{"compound": "rhombohedral GaCrV3Se8", "space_group": "R3m", "method": "r2SCAN", "C11 [GPa]": 113, "C12 [GPa]": 36.4, "C13 [GPa]": 31.3, "C33 [GPa]": 121, "C44 [GPa]": 28.9, "C14 [GPa]": 6.4}
{"compound": "AgGa5Sn", "space_group": "P4/mmm", "method": "r2SCAN", "Ag–Ga nearest-neighbor distance [Å]": 2.88, "Ga–Ga nearest-neighbor distance [Å]": 2.88, "Ga–Sn nearest-neighbor distance [Å]": 2.95}
{"compound": "monoclinic InVSe2", "space_group": "Cm", "method": "r2SCAN+rVV10", "mh* (18° from a) [m0]": 0.59, "hole effective mass along the b axis [m0]": 1.2, "hole effective mass mh* at 18° from the (001) normal [m0]": 2.0}
{"compound": "orthorhombic Ba2Sc2O5", "space_group": "Pbam", "method": "r2SCAN", "bulk modulus B0 [GPa]": 108}
{"compound": "tetragonal YCu4Ga8", "space_group": "I4/mmm", "method": "r2SCAN", "Y 4d projected DOS at the Fermi level (states/eV per Y atom)": 0.50, "Cu 3d projected DOS at the Fermi level (states/eV per Cu atom)": 0.099, "Ga 4s projected DOS at the Fermi level (states/eV per Ga atom)": 0.11, "Ga 4p projected DOS at the Fermi level (states/eV per Ga atom)": 0.20}
{"compound": "rhombohedral Pd3Au3Te8", "space_group": "R-3m", "method": "r2SCAN+rVV10", "Bader volume averaged over Pd sites [Å^3]": 18.1, "Bader volume averaged over Au sites [Å^3]": 26.9, "Bader volume averaged over Te sites [Å^3]": 29.7}
{"compound": "K2BeTe2", "space_group": "Ibam", "method": "r2SCAN+rVV10", "VB1–VB2 splitting [eV]": 0.01}
{"compound": "tetragonal BaMg6In2", "space_group": "P4/mmm", "method": "r2SCAN", "EFG tensor eigenvalue Vzz for Ba [×10²¹ V/m²]": 3.58, "Ba-site field-gradient asymmetry parameter": 0.00, "Ba quadrupolar coupling constant CQ (absolute value) [MHz]": 20.4, "highest Ba NQR frequency [MHz]": 10.2, "EFG tensor eigenvalue Vzz for In [×10²¹ V/m²]": 7.30, "In-site field-gradient asymmetry parameter": 0.00}
{"compound": "monoclinic Ra2MoF8", "space_group": "C2/m", "method": "r2SCAN+U", "theoretical min. direct gap [eV]": 1.89, "theoretical band-gap energy (incl. SOC) [eV]": 1.89}
{"compound": "monoclinic C6H18Cl4MnN2", "space_group": "P21/c", "method": "r2SCAN+rVV10 shifted to the HSE06 gap", "photon energy at which the direct absorption coefficient reaches 1 μm⁻¹ [eV]": 5.56, "theoretical absorption onset relative to the band gap [eV]": 0.13, "photon energy at which the direct absorption coefficient reaches 10 μm⁻¹ [eV]": 6.33, "coefficient of direct absorption for 589 nm light [per μm]": 0.00, "ideal solar cell efficiency η (thickness L = 0.5 μm, direct absorption) [%]": 0.0}
{"compound": "rhombohedral LiMn2SbO6", "space_group": "R3", "method": "HSE06", "largest magnitude of the magnetisation integrated over one Mn-centred atomic sphere [Bohr magnetons]": 4.14}
{"compound": "monoclinic BaGaWO5", "space_group": "C2/c", "method": "r2SCAN+U", "mean net atomic charge of Ba from Bader analysis [e]": 1.63, "mean net atomic charge of Ga from Bader analysis [e]": 1.93, "mean net atomic charge of W from Bader analysis [e]": 2.91, "mean net atomic charge of O from Bader analysis [e]": -1.29}
{"compound": "trigonal LiTlHfCl6", "space_group": "P-31c", "method": "r2SCAN+rVV10", "EFG tensor eigenvalue Vzz for Hf [×10²¹ V/m²]": -1.45, "Hf-site field-gradient asymmetry parameter": 0.00, "Hf quadrupolar coupling constant CQ (absolute value) [MHz]": 118, "highest Hf NQR frequency [MHz]": 25.4, "EFG tensor eigenvalue Vzz for Cl [×10²¹ V/m²]": 6.27, "Cl-site field-gradient asymmetry parameter": 0.33}
{"compound": "cubic Ti2IrGa", "space_group": "F-43m", "method": "r2SCAN", "Ir local moment [Bohr magnetons]": -0.11}
{"compound": "Ca2MnNbO6", "space_group": "P21/c", "method": "r2SCAN+U", "Mn–O nearest-neighbor distance [Å]": 1.89, "Nb–O nearest-neighbor distance [Å]": 1.97, "Ca–O nearest-neighbor distance [Å]": 2.34}
{"compound": "monoclinic Rb3BiSc2Se6", "space_group": "C2/m", "method": "r2SCAN+rVV10", "electron band mass [m0]": 1.50}
{"compound": "orthorhombic PdAu14As", "space_group": "Amm2", "method": "r2SCAN", "Pd 4d projected DOS at the Fermi level (states/eV per Pd atom)": 0.45, "Au 5d projected DOS at the Fermi level (states/eV per Au atom)": 0.10, "As 4s projected DOS at the Fermi level (states/eV per As atom)": 0.072, "As 4p projected DOS at the Fermi level (states/eV per As atom)": 0.78}
{"compound": "hexagonal KCoI3", "space_group": "P63/mmc", "method": "r2SCAN+U+rVV10", "net magnetic moment μ [μB/atom]": 0.00}
{"compound": "monoclinic SeI2Br6", "space_group": "C2/c", "method": "r2SCAN+rVV10", "Se–Br nearest-neighbor distance [Å]": 2.36, "I–Br nearest-neighbor distance [Å]": 2.66}
{"compound": "orthorhombic CsBaCoF6", "space_group": "Imma", "method": "r2SCAN+U", "conduction-band density-of-states effective mass [m0]": 27, "effective density of states for electrons at room temperature [per cm³]": 3.4e+21, "gap to the next-higher conduction band in the same spin channel [eV]": 0.03, "hole mass [m0]": 19, "mdh* [m0]": 9.5, "valence band effective density of states Nv at room temperature [per cm³]": 7.4e+20}
{"compound": "monoclinic Na2NiCl5", "space_group": "P21/m", "method": "r2SCAN+U+rVV10", "electron band mass [m0]": 2.60}
{"compound": "monoclinic AgH4Te", "space_group": "C2/m", "method": "r2SCAN+rVV10", "mdh* [m0]": 0.84, "valence band effective density of states Nv at room temperature [per cm³]": 1.9e+19, "VB1–VB2 splitting [eV]": 0.55}
{"compound": "orthorhombic Cu2Ag2Au7", "space_group": "Imm2", "method": "r2SCAN", "real part of the dielectric function at 633 nm": -11, "imaginary relative permittivity (2nk) at 633 nm": 7.5}
{"compound": "tetragonal CoNi5Pt2", "space_group": "I4/mmm", "method": "r2SCAN", "V/N [Å³/atom]": 11.9}